{"compound": "TiMoS₃Se", "space_group": "R3m, no. 160", "method": "DFT (LDA)", "electronic density of states near the Fermi level (within about 0.4 eV) [states/eV per atom]": 0.345}
{"compound": "NbMoB", "space_group": "P2₁/m, no. 11", "method": "TM", "electronic density of states near the Fermi level (within about 0.4 eV) [states/eV per atom]": 0.379}
{"compound": "Ge2Si13C", "space_group": "Cm", "system": "neutral Si vacancy (site 6 of 13), 32-atom cell", "method": "DFT-r2SCAN", "electronic density of states near the Fermi level (within about 0.4 eV) [states/eV per atom]": 0.159}
{"compound": "NbAsSe", "space_group": "Immm, no. 71", "method": "DFT (LDA)", "electronic density of states near the Fermi level (within about 0.4 eV) [states/eV per atom]": 0.652}